With rigid-ion Morse (force field), we obtain for Ti3ZrSr4O12 in Im-3m, no. 229 a Debye temperature from elastic constants of 617.3 K.